SnMg₂SiAs₄(100) [I-4], thickness t = 12.0 Å / DFT-PBEsol / surface energy: 0.75 J/m²
Sr2RhH5 [I4mm] / DFT-HSE06 / lattice constant a: 5.332 Å / lattice constant c: 7.749 Å / density: 4.268 g/cm³ / mean distance to the nearest neighbour: 1.937 Å / mean distance from Sr to its 10 nearest neighbours: 2.703 Å; vs measured: Sr2RhH5 (fluorite-type metal lattice, Fm-3m): density 4.2 g/cm³
silicon carbide [P3m1], zinc incorporated on the silicon sublattice (ZnSi) (site 4 of 5), 1 of 20 replaced / MACE-MPA-0 (machine-learned potential) / substitution energy: 3.26 eV
PdCaSeO₆(11-20) [P312], thickness t = 7.5 Å / DFT-PBEsol / ionization energy: 6.28 eV
In₂Cs₄SeCl₉ [Cm], two widely spaced dopants / SCAN / net spin moment of the cell: 2 μB / largest spin moment on one atom: 0.542 μB
TlNa₂PO₄ [I-42m], nitrogen incorporated on the oxygen sublattice (NO), 1 of 16 replaced / DFT-r2SCAN / lattice constant a: 5.588 Å / lattice constant c: 7.436 Å / mean distance from the doped site to its nearest neighbour: 1.651 Å / change in volume per atom: 0.184 %
AlMg₄Ca₅(101) [P4/mmm], thickness t = 7.6 Å / DFT-HSE06 (remark: doubtful: it includes the strain energy of another functional's geometry) / surface energy: 0.71 J/m²
InAu₂AgSb₂ [P-4m2], neutral indium monovacancy (VIn), 24-atom supercell / DFT-r2SCAN / density of states within about 0.4 eV of the Fermi level: 0.354 states/eV per atom
PtRh₃La₂P₄ [C222], neutral lanthanum monovacancy (VLa), vs. pure elements, 30 atoms/cell / rev-vdW-DF2 (remark: doubtful: it includes the strain energy of another functional's geometry) / formation energy: 5.18 eV
ZnZr₂C(001) [Cmcm], thickness t = 6.8 Å / PET-OMAD-S (machine-learned potential) / surface energy: 1.67 J/m²
Pd₅S₂(001) [C2/c], thickness t = 13.4 Å / DFT-r2SCAN / work function: 5.06 eV
InBi₂S₄Cl(010) [C2/m], thickness t = 7.8 Å / SevenNet-l3i5 (machine-learned potential) / surface energy: 0.21 J/m²
HfSiS [P4/nmm] / DFT-r2SCAN / calculated gap between filled and empty levels: 0.000 eV
Pb5S2SeTe2 [C2/m], (010) surface, 4.4 Å film / DFT (LDA) / electron affinity: 3.46 eV
Ge₈S₃Se₄Te [Cm], antimony incorporated on the selenium sublattice (SbSe) (site 2 of 4), 1 of 12 replaced / rev-vdW-DF2 / calculated widest gap near the Fermi level: 0.460 eV / calculated gap between filled and empty levels: 0.000 eV
W₂NbC₃ [P-6m2] / DFT-PBEsol / density of states within about 0.4 eV of the Fermi level: 0.380 states/eV per atom
Zr₈C₃N₂ [C2/m] / HSE12s / density of states within about 0.4 eV of the Fermi level: 0.329 states/eV per atom
LiPoO₂Br [P2₁/m] / r2SCAN+D3(BJ)-ATM / calculated smallest direct gap: 3.813 eV
Pb₆S₂SeTe₃(010) [C2/m], thickness t = 19.7 Å / DFT-PBEsol / surface energy: 0.42 J/m²
Cu₄Pd(010) [C2/m], thickness t = 7.3 Å / DFT-HSE06 / density of states within about 0.2 eV of the Fermi level: 0.211 states/eV per atom
Pd₆MnMg(100) [I4mm], thickness t = 5.8 Å / AM05 / work function: 4.49 eV
Ga₃InZn₄Ca₂ [P-4m2] / DFT (LDA) / density of states within about 0.4 eV of the Fermi level: 0.336 states/eV per atom
WV₁₅ [Cmmm], neutral vanadium monovacancy (v_{V}) (site 1 of 7), W-rich case, periodic cell with 32 atoms / r2SCAN+SOC / formation energy: 2.97 eV
Pt₃Co₂(110) [I4/mmm], thickness t = 3.8 Å / r2SCAN+SOC (remark: doubtful: it includes the strain energy of another functional's geometry) / surface energy: 2.19 J/m²